Calculated properties

[rev-vdW-DF2] CH₂NH₂* dissociation to CH₂* + NH₂* on NiAl(100)-Al: C-N distance in the transition state (breaking bond) = 2.44 Å, magnitude of the transition state's imaginary frequency (rigid slab) = 313 cm-1, net Bader charge on the adsorbate in the transition state = -1.32 e, zero-point correction to the forward barrier = -0.18 eV